LDA + Kubo-Greenwood on PBEsol geometries gives O atoms dispersed at random in the lattice interstices of Al in Fm-3m, #225 (mean over directions with stationary atoms, 12.0 defects for every 100 sites of the host lattice) (remark: not checked against measurements) a ρ_res of 32.9 uOhm cm and a ratio of residual resistivity ρ0 to defect content of 2.7 μΩ cm per % of sites. r2SCAN+rVV10 gives 2H-WS2 (monolayer, free-standing), defect: CN_S (remark: a lower bound, as the guest's own compounds aren't counted; not checked against measurements) a formation energy of the defect in its neutral state, W-rich, with C from graphite and N from N2 gas of 2.49 eV and a formation energy of the defect in its neutral state, S-rich, with C from graphite and N from N2 gas of 3.77 eV. r2SCAN+rVV10 gives the reaction SiCl2(g) → SiCl2* (addition to dangling bonds; the Si atom bridges the two sites) at two neighbouring atoms of a step's edge (bare C and bare C) on otherwise H-terminated 4H-SiC(0001) with bilayer steps (surface supercell of 2.62 nm²) (remark: other bonds change too) a ZPE correction to the activation barrier, relative to the adsorbed state of -0.02 eV, a ΔZPE of the transition state relative to the separated reactants of 0.07 eV and a ZPE correction to the reaction energy, separated reactants → product of 0.07 eV. ωB97M-V//ωB97X-D3(BJ) gives the gas-phase dissociative electron attachment e⁻ + Ti(vinyl)(OMe)3 → Ti(vinyl)(OMe)2⁻ + OCH3 (remark: not checked against measurements; a ground state's spin is unsure) a thermodynamic energy threshold E_thr at 0 K of 3.72 eV. r2SCAN meta-GGA gives an O atom (neighbours Zn at 2.08 Å (which has 4 O), In at 2.18 Å (6 O), In at 2.19 Å (5 O), In at 2.27 Å (5 O)) in reduced-density amorphous InGaZnO4 (ρ = 4.75 g cm⁻³) (pristine structure from quench run 3) (remark: not checked against measurements; a learned potential made the glass) an O 1s binding energy shift in the initial-state approximation, relative to the O mean in the pristine film of 0.34 eV. r2SCAN+rVV10//rev-vdW-DF2 predicts that the reaction N2H4* → 2 NH2* on Ru(0001) precovered with 9.8 NH per nm² (1.02 nm² cell) (remark: the same calculation in rev-vdW-DF2 missed its lab check on clean surfaces' barriers; the layer rearranges into a higher form than its reference, and a lower one may exist; the barrier may be too high, as the path starts above the reactants' lowest state) has a reaction barrier measured from the adsorbed reactant of 0.62 eV and a reverse activation energy relative to the separately adsorbed products of 1.84 eV. RPBE//rev-vdW-DF2 predicts that MoOI3 adsorbed on Mo(110) precovered with 14.3 Si per nm² (1.12 nm² cell) (remark: the same calculation in rev-vdW-DF2 missed its lab check on clean surfaces; an adsorbed state may be short-lived) has a change in adsorption energy relative to the clean surface (positive = weaker binding) of 3.26 eV. r2SCAN+rVV10 gives InMe2(OiPr) adsorbed on hydroxylated α-Al2O3(0001), with 15.3 bridging OH per nm² (coverage 0.73 per nm², intact) a min. d(In–O), adsorbate In to surface O of 2.25 Å, a min. d(H···O), H-bond with surface O-H as the donor of 1.65 Å, a largest change in In–O bond distance upon adsorption of 0.101 Å and a largest change in In–C bond distance upon adsorption of 0.028 Å. DFT-LDA gives perovskite-phase SrTiO3 with 1 aluminum and 1 niobium co-substituted for titanium in every 4 formula units (zero-stress geometry in P4/m, lowest-energy atomic arrangement found, axes chosen so that apc ≤ bpc ≤ cpc) (remark: not checked against measurements) a lattice parameter a of 3.831 Å, a cell length b of 3.831 Å, a lattice parameter c of 3.884 Å, a volume per f.u. of 57.02 Å3 and a mean interoctahedral B–X–B bond angle of 171.4 °. PBE0-D3(BJ)/SMD//B3LYP-D4 gives the reaction of H3PO4 with InCl2(H2O)–SbH2 (model compound for InSb) that cleaves the In–Sb linkage in aqueous solution (3 additional explicit water molecules, 1 M etchant, pathway in which the metal first binds the incoming group) (remark: this method missed its lab check; the change with temperature is unreliable; the metal has fewer neighbors than in many solids, so may react far more easily than its film; the metal may hold too few waters; ωB97M-V's barriers on metals are below measured ones) a log10 of the pseudo-first-order Eyring rate constant per bond in s⁻¹ at 80 °C and 1 mol/L etchant of -2.1 and a log10 of the pseudo-first-order Eyring rate constant per bond in s⁻¹ at 160 °C and 1 mol/L etchant of -0.7. ωB97M-V/SMD//B3LYP-D4 with no outer waters gives the aqueous [Cu(C3H4N2)(H2O)4]²⁺ ion (square pyramidal, doublet, ligand bound by 1 ring N, protonated at ring N; ligand, in any protonation state: imidazole) a Cu charge in Knizia's intrinsic atomic orbital scheme of 1.45 e, an intrinsic atomic orbital charge on the imidazole ligand of 0.19 e, a mean IAO fragment charge per aquo ligand of 0.09 e, a most positive IAO partial charge among the hydrogen atoms of 0.444 e and an integrated spin density on Cu of 0.76. HSE06 hybrid DFT predicts that Ca/Si co-substituted wurtzite GaN with cation-site fractions of 25% Ca and 25% Si (cell and ions relaxed to zero stress, single Ga24Ca12Si12N48 SQS cell) (remark: this method missed its lab check) has a theoretical band-gap energy (counting any defect levels) of 2.64 eV. one-shot HSE06 on r2SCAN+rVV10 orbitals and geometries gives a free-standing (101) slab of polar orthorhombic (Pca21) Hf0.5Zr0.5O2 with 8 cation layers (spontaneous polarization along c, Hf/Zr/Hf/Zr plane sequence, 2 OH⁻/37 Å² added to the + face, 2 H⁺/37 Å² to the − face) (remark: not checked against measurements; includes the effect of the field from its faces' net charge; it may have no barrier to the lower form; only metastable) a surface excess energy per unit area relative to the parent crystal and gaseous H2O at 0 K, averaged over both sides of 1.142 J m⁻², a total energy referenced to the bulk monoclinic (P21/c) crystal and isolated H2O molecules at T = 0 K of 394.1 meV per cation and a reaction energy relative to the bare film per pair of charges added to the surfaces, with uptake of H2O (negative if favorable) of -1.518 eV. r2SCAN+rVV10//rev-vdW-DF2 predicts that Rh(cod)Cp adsorbed on Rh(111) precovered with 5.1 H per nm² (1.57 nm² cell, cod: 1,5-cyclooctadiene) (remark: the same calculation in rev-vdW-DF2 missed its lab check on clean surfaces; the slab's lower magnetic state isn't used) has a formation energy (against Rh(cod)Cp(g)) of -1.90 eV and a change in adsorption energy relative to the clean surface (positive = weaker binding) of 0.03 eV. r2SCAN+rVV10//rev-vdW-DF2 gives the reaction CH3CH(CH3)NC(CH3)NC(CH2)CH3* + O* → CH3CH(CH2)NC(CH3)NC(CH2)CH3* + OH* on Cu(111) (remark: the same calculation in rev-vdW-DF2 missed its lab check) an E_act vs. separately adsorbed reactants of 1.06 eV. DD-PBE0 on HSE06 geometries predicts that the point defect v_O in bixbyite In2O3 (charge +1, spin 1/2, about C1 symmetry, nucleus: In with 5 O at 2.08 to 2.19 Å, with the most spin) (remark: probably depends on the cell's size) has a ¹¹⁵In nuclear quadrupole coupling constant of -184 MHz and a N↑ − N↓ in the atom's Voronoi cell of 0.116 electrons.